DFT results

hexagonal YAlO3 (space group P63/mmc) (at 4 GPa) was studied in MACE-MPA-0 (machine-learned potential), where its enthalpy with the R32 phase taken as zero equals -131.5 meV/atom.